crystal & space group & method & ρ(300 K) for 8 nm × 8 nm wire from r2SCAN [uOhm cm] \\
\hline
NaCl-type AsSn & - & r²SCAN & 15.9 \\
scandium hafnium nitride ScHf$_5$N$_5$ & R3m, No. 160 & r²SCAN & 50.6 \\
hafnium titanium nitride HfTi$_2$N$_3$ & Immm, No. 71 & r²SCAN & 27.8 \\
HfIrCu intermetallic & Pnma, No. 62 & r²SCAN & 29.1 \\
Sc2IrIn & Fm-3m & r²SCAN & 59.4 \\